DFT results

Crystal; Symmetry; Functional; Result
Tl2Ag2SnTe4; C222; hybrid DFT (HSE06); computed Eg^dir 0.44 eV
ThCo₂B₂; No. 139; DFT (r2SCAN); "phonon-limited resistivity at 300 K along the most conductive direction (r2SCAN) 7.27 uOhm cm; r2SCAN electrical resistivity anisotropy ratio (max/min) 3.01; Ziman resistivity ρe-ph at T = 77 K (r²SCAN) 1.89 uOhm cm; temperature coefficient of resistivity (TCR) due to electron-phonon scattering at 300 K, calculated with r2SCAN 0.40 % per K; electron mean free time in the Drude model at 300 K 20.0 fs; r2SCAN plasma frequency 4.32 eV"
Th₂N₂Te; No. 139; DFT (r2SCAN); ΔEf -2.08 eV per atom
Cs₃Ge₃BrCl₈; No. 31; r2SCAN+rVV10; computed band gap 1.74 eV